{"compound": "SiH4 adsorbed on amorphous SiO2 with 4.1 OH per nm²", "system": "coverage 0.69 per nm², intact", "method": "r2SCAN+rVV10", "remark": "one small patch, and a learned potential made the glass; the surface is metastable, as it has a lower form", "shortest nonbonded Si···O distance between adsorbate Si and surface O [Å]": 3.22, "largest Δr(Si–H) upon adsorption [Å]": 0.008}
{"compound": "SiH4 on 4H-polytype SiC(0001) whose top Si atoms each carry one OH", "system": "coverage 1.02 per nm², intact", "method": "r2SCAN+rVV10", "remark": "an idealized termination", "shortest nonbonded Si···O distance between adsorbate Si and surface O [Å]": 3.18, "largest Δr(Si–H) upon adsorption [Å]": 0.002}